DFT results

Q: What does r²SCAN+rVV10 give for AlMe2(OiPr) adsorbed on TiN(111), with a full layer of O in the places of the next N, and H on one O in three (coverage 1.08 per nm², intact) (remark: an idealized termination; at best metastable, as a reacted form is lower in r2SCAN+rVV10)?
A: The shortest nonbonded distance from adsorbate C to surface H is 2.16 Å.